DFT results

## bixbyite In2O3, Cr_In center, charge +1, spin 1, on the In site with 6 O at a mean 2.19 Å, about C2 symmetry, nucleus: In with 6 O at 2.12 to 2.32 Å, 3.82 Å from the atom with the most spin, mean of 2 alike
r2SCAN on HSE06 geometries results
¹¹⁵In nuclear quadrupole coupling constant: 202 MHz
local spin population from Voronoi analysis: 0.002 electrons

## InGaZnO4 in P2/m, #10, O_i–Hf_In pair, Ga and Zn ordered in rows, charge 0, spin 1/2, on the In site with 6 O at a mean 2.19 Å, about Cs symmetry, nucleus: In with 6 O at 2.13 to 2.28 Å, 3.04 Å from the atom with the most spin, mean of 2 alike
HSE06 results
remark: this charge is never the stable one
¹¹⁵In nuclear quadrupole coupling constant: -194 MHz
η_Q: 0.84
local spin population from Voronoi analysis: -0.001 electrons
integrated p spin density inside the atomic PAW sphere: -0.001 electrons